DFT results

MS-PBEl gives the (101) surface of TaSn<sub>2</sub> (space group I4/mcm) (8.6 Å thick film) a density of states within about 0.2 eV of the Fermi level of 0.524 states/eV per atom. MGGAC predicts that the (11-20) surface of ZrNiGe (space group P63mc) (8.1 Å film) has a density of states within about 0.2 eV of the Fermi level of 0.477 states/eV per atom.